Calculated properties

With r2SCAN+rVV10, we obtain for Fe grown pseudomorphically on Co(0001) a lower principal misfit strain (positive if stretched) (against its own bcc (110)) of -13.7 %, a higher principal misfit strain (positive if stretched) (against its own bcc (110)) of 5.7 % and a biaxial misfit strain (positive if stretched) (against fcc (111) at the same volume per atom) of -3.1 %.

Calculations on tetragonal (P42/nmc) HfO2 with Y on 6.25% of the cation sites and Nb on 6.25% of the cation sites (clamped to the polar phase's (001) plane at -2% biaxial strain, in its own lowest orientation, one quasi-random Hf28Y2Nb2O64 cell) with r2SCAN+rVV10 (remark: not checked against measurements; the tetragonal cell is distorted, and is tetragonal only on average) yield a computed band gap (counting any defect levels) of 3.77 eV.

Calculations on the reaction Ru(tmm)(CO)3* + O* → Ru(CH2C(CH)CH2)(CO)3* + OH* on Ru(0001) precovered with 10.1 O per nm² (1.59 nm² cell, tmm: trimethylenemethane) with r2SCAN+rVV10//rev-vdW-DF2 (remark: the same calculation in rev-vdW-DF2 missed its lab check on clean surfaces' barriers) yield an activation barrier from the separately adsorbed reactants of 1.63 eV.

Calculations on O on N's site in h-BN (P63/mmc) with DD-RSH-CAM (remark: this method missed its lab check) yield a highest stable charge of 1 e and a lowest stable charge of -1 e.

Calculations on the gas-phase dissociation GeH2(thf) → GeH(thf) + H (thf: tetrahydrofuran) with CCSD(T)//ωB97X-D3(BJ) (remark: not checked against measurements) yield a bond dissociation energy at 0 K of 3.03 eV.

With r2SCAN+rVV10 in VASP, we obtain for MeSH adsorbed on Si(100)-(2×1), with one Cl on each dimer atom (coverage 0.85 per nm², intact) (remark: not checked against measurements) an adsorption energy (negative if bound) of -0.24 eV.

With LDA, we obtain for planar-constrained hexagonal h-Al0.67Sc0.33N with 8.33% of the cations replaced by Ga (clamped to the wurtzite phase's (0001) plane at -3% biaxial strain, one quasi-random Al28Sc16Ga4N48 cell) (remark: the same calculation in HSE06 missed its lab check) a computed band gap (counting any defect levels) of 1.45 eV.

With ωB97M-V//ωB97X-D3(BJ), we obtain for gaseous Mo(OH)2⁻ (quartet, anion of: dihydroxomolybdenum) an electronic energy of the sextet relative to the quartet of 0.37 eV.

With r2SCAN ΔSCF on r2SCAN+rVV10 geometries, we obtain for a surface Si atom (bonded to O and 3 Ge; 1.5 Å below the surface's top heavy atom) of Si0.5Ge0.5(100) with Si–OH and Ge–H on every dimer, alternating sides along the dimer row (remark: one random arrangement of the alloy) a core-level Si 2p3/2 binding energy (from the vacuum level, calibrated to one measured line) of 104.56 eV, a core-level Si 2p3/2 binding-energy shift (relative to the substrate's own line) of 0.93 eV, an initial-state part of the Si 2p3/2 shift (relative to the substrate's own line) of 0.59 eV and a final-state (screening) part of the Si 2p3/2 shift (relative to the substrate's own line) of 0.34 eV.

Calculations on the reaction Ru(acac)2(CO)2* → Ru(acac)(CO)2* + acac* on Al-terminated RuAl(100) (acac: acetylacetonate) with harmonic transition-state theory on RPBE//rev-vdW-DF2 yield a log10 of the forward rate constant in s⁻¹ (200 °C) of 11.9, a log10 of the forward rate constant in s⁻¹ (300 °C) of 12.4, a log10 of the forward rate constant in s⁻¹ (400 °C) of 12.8, a log10 of the backward rate constant in s⁻¹ (300 °C, per site at unit coverages) of -9.4 and a log10 of the reaction probability per collision from the gas (300 °C) of 0.0.

Calculations on a Zn atom (bonded to 5 O; 3.78 Å from the defect) at interstitial H (charge -1; as a hydroxyl; nearest metals Zn at 2.2 Å, Zn at 2.3 Å, Zn at 2.4 Å, Zn at 2.6 Å and In at 2.8 Å) in amorphous indium zinc oxide with an atomic In:Zn ratio of 1:3 with HSE06 on r2SCAN geometries (remark: such values missed their lab check; a learned potential made the glass; it may ionize in a larger cell; metals trap two of the electrons, and in HSE06 such forms are almost never as stable as charge +1) yield a quadrupole coupling C_Q of ⁶⁷Zn of 25.2 MHz.

Calculations on one H2 molecule in organosilica glass (SiCOH) with Si:CH3 = 3:2 (model composition Si27C18O45H54) (at one cell's bottleneck, centred 1.58 Å from the nearest atom of the undisturbed glass, closest contact H to H 2.11 Å) with r2SCAN+rVV10 (remark: the glass is a bond-switching model) yield a length of the hop over the barrier of 3.0 Å, a largest net move of an atom of the glass in the hop over the barrier of 0.7 Å, a barrier of that single hop from its shallower side (at coarser settings) of 0.06 eV and a barrier of that single hop from its deeper side (at coarser settings) of 0.11 eV.